Simulation summary

* polar Pca2₁ Hf0.5Zr0.5O2 containing Ga on 6.25% of cation sites together with compensating O-site vacancies on 1.56% of O sites, (001) film, -2% biaxial strain, Hf15Zr15Ga2O63 SQS cell, homogeneous polarization switching with polar and spacer layers interchanged: r²SCAN (remark: not checked against measurements) switching barrier 49.6 meV per formula unit, energy of the reversed state relative to the start, with the dopants left in place 27.8 meV per formula unit, spontaneous polarization (half the charge switched along c) 49.9 μC/cm²